DFT results

At the GGA-PBEsol level, the band of the Hf-O stretch of OH bonded to Hf (mixed with the bend of OH bonded to Hf and Si; the 2nd highest in wavenumber of 3 such; one mode per cell) at the reacting site after the step O-Hf(C5H5)(OH)2* + H2O → O-Hf(OH)3* + CpH (earlier: HfCp(NMe2)3 binds at O-H and loses NMe2 as HNMe2, then H2O replaces the grafted group's NMe2 with OH, releasing HNMe2 (twice)) on SiO2(101) (α-cristobalite, 4.9 single silanols/nm²) (computational cell 1.6 nm² in area) (remark: not checked against measurements; the product may have lower forms; less sure, as it couples to atoms that were held) shows an infrared band strength per cell for out-of-plane polarisation of 10 km/mol.